formula & symmetry & theory & result \\
\hline
Ba1 Cr1 Cu1 S3 & P2$_{1}$/m & DFT (r2SCAN) & stiffness matrix element C$_{44}$ 39.0 GPa; stiffness matrix element C$_{55}$ 32.4 GPa; stiffness matrix element C$_{66}$ 50.9 GPa; stiffness matrix element C$_{15}$ -14.5 GPa; stiffness matrix element C$_{25}$ -3.7 GPa; stiffness matrix element C$_{35}$ 9.5 GPa \\
CdCrO4 & Cmcm & DFT (r2SCAN) & stiffness matrix element C$_{11}$ 154 GPa; stiffness matrix element C$_{12}$ 43.8 GPa; stiffness matrix element C$_{13}$ 65.6 GPa; stiffness matrix element C$_{22}$ 67.9 GPa; stiffness matrix element C$_{23}$ 29.2 GPa; stiffness matrix element C$_{33}$ 87.6 GPa \\
Cu2 S1 Y4 & C2/m & DFT (r2SCAN) & stiffness matrix element C$_{11}$ 94.3 GPa; stiffness matrix element C$_{12}$ 52.5 GPa; stiffness matrix element C$_{13}$ 52.3 GPa; stiffness matrix element C$_{22}$ 107 GPa; stiffness matrix element C$_{23}$ 49.7 GPa; stiffness matrix element C$_{33}$ 111 GPa \\
Hf1 O6 V2 & Cm & r2SCAN+U & stiffness matrix element C$_{11}$ 316 GPa; stiffness matrix element C$_{12}$ 97.5 GPa; stiffness matrix element C$_{13}$ 132 GPa; stiffness matrix element C$_{22}$ 313 GPa; stiffness matrix element C$_{23}$ 111 GPa; stiffness matrix element C$_{33}$ 265 GPa \\
CaFeIr & Imma & DFT (r2SCAN) & stiffness matrix element C$_{44}$ 51.9 GPa; stiffness matrix element C$_{55}$ 67.1 GPa; stiffness matrix element C$_{66}$ 38.7 GPa \\
Ca1 Cs1 Cu1 H4 & P2$_{1}$/m & DFT (r2SCAN) & stiffness matrix element C$_{11}$ 49.0 GPa; stiffness matrix element C$_{12}$ 13.5 GPa; stiffness matrix element C$_{13}$ 11.1 GPa; stiffness matrix element C$_{22}$ 48.3 GPa; stiffness matrix element C$_{23}$ 13.3 GPa; stiffness matrix element C$_{33}$ 49.8 GPa \\
Co2 F8 Sb1 Sr1 & P$\bar{1}$ & r2SCAN+U & stiffness matrix element C$_{44}$ 22.0 GPa; stiffness matrix element C$_{55}$ 36.0 GPa; stiffness matrix element C$_{66}$ 24.9 GPa; stiffness matrix element C$_{14}$ -4.9 GPa; stiffness matrix element C$_{15}$ -6.4 GPa; stiffness matrix element C$_{16}$ 0.1 GPa \\
Ag1 Al1 Mg1 & Imma & DFT (r2SCAN) & stiffness matrix element C$_{44}$ 53.9 GPa; stiffness matrix element C$_{55}$ 61.6 GPa; stiffness matrix element C$_{66}$ 31.0 GPa \\
Lu2 O7 Ta2 & Fd$\bar{3}$m & DFT (r2SCAN) & stiffness matrix element C$_{11}$ 400 GPa; stiffness matrix element C$_{12}$ 131 GPa; stiffness matrix element C$_{44}$ 73.6 GPa \\
Ba1 Mg1 Sn1 Te3 & P2$_{1}$/m & r2SCAN+rVV10 & stiffness matrix element C$_{44}$ 11.1 GPa; stiffness matrix element C$_{55}$ 9.1 GPa; stiffness matrix element C$_{66}$ 30.6 GPa; stiffness matrix element C$_{15}$ -6.7 GPa; stiffness matrix element C$_{25}$ -4.4 GPa; stiffness matrix element C$_{35}$ -7.9 GPa \\
Al11 La1 Ru1 & C2/m & DFT (r2SCAN) & stiffness matrix element C$_{46}$ -12.5 GPa \\
Al1 Co1 Fe2 & F$\bar{4}$3m & DFT (r2SCAN) & stiffness matrix element C$_{11}$ 194 GPa; stiffness matrix element C$_{12}$ 153 GPa; stiffness matrix element C$_{44}$ 128 GPa \\
Si3 V3 W2 & Ibam & DFT (r2SCAN) & stiffness matrix element C$_{11}$ 444 GPa; stiffness matrix element C$_{12}$ 160 GPa; stiffness matrix element C$_{13}$ 136 GPa; stiffness matrix element C$_{22}$ 472 GPa; stiffness matrix element C$_{23}$ 136 GPa; stiffness matrix element C$_{33}$ 418 GPa \\
Co3 Pd1 & P6$_{3}$/mmc & DFT (r2SCAN) & stiffness matrix element C$_{11}$ 296 GPa; stiffness matrix element C$_{12}$ 174 GPa; stiffness matrix element C$_{13}$ 129 GPa; stiffness matrix element C$_{33}$ 388 GPa; stiffness matrix element C$_{44}$ 80.9 GPa \\
Ag2 Be1 S4 Si1 & I$\bar{4}$ & DFT (r2SCAN) & stiffness matrix element C$_{16}$ 0.5 GPa \\
Cu2 Ga2 Sc3 & Immm & DFT (r2SCAN) & stiffness matrix element C$_{11}$ 112 GPa; stiffness matrix element C$_{12}$ 48.0 GPa; stiffness matrix element C$_{13}$ 72.2 GPa; stiffness matrix element C$_{22}$ 196 GPa; stiffness matrix element C$_{23}$ 65.2 GPa; stiffness matrix element C$_{33}$ 173 GPa \\
F8 Sc2 Sr1 & C2/m & DFT (r2SCAN) & stiffness matrix element C$_{11}$ 221 GPa; stiffness matrix element C$_{12}$ 61.9 GPa; stiffness matrix element C$_{13}$ 67.0 GPa; stiffness matrix element C$_{22}$ 214 GPa; stiffness matrix element C$_{23}$ 71.8 GPa; stiffness matrix element C$_{33}$ 183 GPa \\
O3 W1 & P$\bar{4}$2$_{1}$m & DFT (r2SCAN) & stiffness matrix element C$_{11}$ 272 GPa; stiffness matrix element C$_{12}$ 139 GPa; stiffness matrix element C$_{13}$ 79.5 GPa; stiffness matrix element C$_{33}$ 167 GPa; stiffness matrix element C$_{44}$ 54.6 GPa; stiffness matrix element C$_{66}$ 142 GPa \\
Fe1 P1 V1 & Pnma & DFT (r2SCAN) & stiffness matrix element C$_{44}$ 152 GPa; stiffness matrix element C$_{55}$ 161 GPa; stiffness matrix element C$_{66}$ 150 GPa \\
HfNi5B2 & Immm & DFT (r2SCAN) & stiffness matrix element C$_{44}$ 82.1 GPa; stiffness matrix element C$_{55}$ 192 GPa; stiffness matrix element C$_{66}$ 145 GPa \\
Ca4Al3CrSiBO14 & P1 & r2SCAN+U & stiffness matrix element C$_{11}$ 177 GPa; stiffness matrix element C$_{12}$ 64.2 GPa; stiffness matrix element C$_{13}$ 61.0 GPa; stiffness matrix element C$_{22}$ 199 GPa; stiffness matrix element C$_{23}$ 84.7 GPa; stiffness matrix element C$_{33}$ 200 GPa \\
O8 Rb1 V3 & P2$_{1}$/m & DFT (r2SCAN) & stiffness matrix element C$_{46}$ 1.6 GPa \\
Fe1 Ni9 Y2 & Cmmm & DFT (r2SCAN) & stiffness matrix element C$_{44}$ 69.5 GPa; stiffness matrix element C$_{55}$ 79.7 GPa; stiffness matrix element C$_{66}$ 65.9 GPa \\
La3RhAg2In3 & P-62m & DFT (r2SCAN) & stiffness matrix element C$_{11}$ 90.0 GPa; stiffness matrix element C$_{12}$ 49.7 GPa; stiffness matrix element C$_{13}$ 57.9 GPa; stiffness matrix element C$_{33}$ 94.1 GPa; stiffness matrix element C$_{44}$ 28.5 GPa \\
NbAl & Cmmm & DFT (r2SCAN) & stiffness matrix element C$_{44}$ 80.8 GPa; stiffness matrix element C$_{55}$ 135 GPa; stiffness matrix element C$_{66}$ 135 GPa \\
As2 Rh1 Sr1 & Cmcm & DFT (r2SCAN) & stiffness matrix element C$_{11}$ 119 GPa; stiffness matrix element C$_{12}$ 54.1 GPa; stiffness matrix element C$_{13}$ 63.8 GPa; stiffness matrix element C$_{22}$ 141 GPa; stiffness matrix element C$_{23}$ 65.9 GPa; stiffness matrix element C$_{33}$ 136 GPa \\
CaAl2SiO6 & Cc & DFT (r2SCAN) & stiffness matrix element C$_{46}$ 11.9 GPa \\
Ag4 Rb2 S3 & C2/m & DFT (r2SCAN) & stiffness matrix element C$_{44}$ 13.1 GPa; stiffness matrix element C$_{55}$ 14.4 GPa; stiffness matrix element C$_{66}$ 9.1 GPa; stiffness matrix element C$_{15}$ -0.6 GPa; stiffness matrix element C$_{25}$ 1.2 GPa; stiffness matrix element C$_{35}$ -0.8 GPa \\
Al1 Ni2 Ta1 & Fm$\bar{3}$m & DFT (r2SCAN) & stiffness matrix element C$_{11}$ 258 GPa; stiffness matrix element C$_{12}$ 188 GPa; stiffness matrix element C$_{44}$ 102 GPa \\
In1 Se3 Sn2 & Immm & r2SCAN+rVV10 & stiffness matrix element C$_{44}$ 13.4 GPa; stiffness matrix element C$_{55}$ 48.8 GPa; stiffness matrix element C$_{66}$ 14.2 GPa \\
Fe3 Ir1 Ni4 & C2/m & DFT (r2SCAN) & stiffness matrix element C$_{46}$ -6.6 GPa \\
Sr2MgZrS5 & Cmc21 & DFT (r2SCAN) & stiffness matrix element C$_{11}$ 110 GPa; stiffness matrix element C$_{12}$ 22.1 GPa; stiffness matrix element C$_{13}$ 23.4 GPa; stiffness matrix element C$_{22}$ 65.7 GPa; stiffness matrix element C$_{23}$ 26.1 GPa; stiffness matrix element C$_{33}$ 46.7 GPa \\